First-principles data

With LAK, we obtain for a freestanding sheet of InSbSTe$_2$ (at the lattice parameters of BiSbSTe$_2$) (remark: doubtful) an ionization potential (IP) of 5.92 eV.

Calculations on a sheet of AgBiCl4 (+4% uniaxial strain along a shortest lattice vector, other dimensions held) with DFT-PBEsol yield an ionization potential (IP) of 6.29 eV.

With HSE06@PBE, we obtain for a freestanding sheet of InTe an ionization potential (IP) of 5.74 eV.

Calculations on a freestanding sheet of CaH$_2$O$_2$ with DFT-PBEsol yield an ionization potential (IP) of 4.83 eV.

With DFT-HSE06, we obtain for a sheet of MoTe2 an ionization potential (IP) of 5.22 eV.

With PW91, we obtain for a freestanding sheet of ordered W$_{0.5}$Mo$_{0.5}$O$_3$ (biaxial strain ε$_∥$ = +1.6%) (remark: doubtful) an ionization potential (IP) of 8.80 eV.

Calculations on a freestanding sheet of SbGaSe$_2$Te (biaxial strain ε$_∥$ = +0.5%) with PW91 (remark: doubtful) yield an ionization potential (IP) of 4.62 eV.

Calculations on a freestanding sheet of ZrSSe with DFT-PBEsol (remark: doubtful) yield an ionization potential (IP) of 5.75 eV.